BaSr₂CdTe₄ (P2/m) by DFT (PBEsol) => conduction-band effective mass 0.11 m_e